DFT results

r2SCAN+rVV10 run on non-polar orthorhombic (Pbcn) Hf0.5Zr0.5O2 with Al on 12.5% of the cation sites and Mo on 6.25% of the cation sites, stress-free, one quasi-random Hf13Zr13Al4Mo2O64 cell finished: average effective coordination number of Mo = 5.1, mean bond length around Mo = 1.871 angstrom, average effective coordination number of O = 2.7, mean bond length around O = 2.035 angstrom